An O atom (in C3H9O5Si; bonded to O and C) of the adsorbed product of the step O-SiMe(OMe)2* + O3 → O-Si(OMe)2(OOOMe)* (earlier: SiMe(OMe)3 binds at O-H and loses OMe as MeOH) on OH-terminated α-cristobalite SiO$_2$(101) bearing 4.9 single Si–OH groups per square nanometer (coverage 0.61 per nm²) was studied in PBEsol ΔSCF on r²SCAN+rVV10 geometries (remark: not checked against measurements; the product may have lower forms; less sure, as electrons probably drifted into a level that the hole pulls down), where its chemical shift ΔE$_b$ of the oxygen 1s binding energy relative to oxygen bonded to oxygen in O$_3$ vapour equals -1.71 eV.

Within r²SCAN, an O atom (bonded to 3 In and 1 Ga; 3.96 Å from the defect) at an O vacancy (charge +2; the missing O was bonded to 3 In and 1 Zn; nearest metals In at 2.3 Å, In at 2.3 Å, Zn at 2.5 Å, In at 2.5 Å and Ga at 3.4 Å) in In-Ga-Zn oxide (amorphous, 3:2:1 metal atomic ratio) (remark: not checked against measurements; a learned potential made the glass; includes a lasting rearrangement of the glass; without the cell's charged background, about 0.2 eV higher per unit of positive charge; with the core hole its sign may differ) is found to have an O 1s binding energy shift in the initial-state approximation, relative to the O mean in the pristine film of 0.52 eV and a change in the atom's initial-state O 1s binding energy on introducing the defect of 0.21 eV.